Computed values

Q: What does r2SCAN ΔSCF on r2SCAN+rVV10 geometries give for a C atom (bonded to 3 H and N; one of 4 alike) of intact adsorbed SiMe2(NMe2)2 on pristine iridium (111) substrate (surface coverage 0.98 nm⁻²) (remark: its lab check passed, but had no case like this)?
A: The carbon 1s electron binding energy below the Fermi level after calibration against a single experimental peak is 285.53 eV.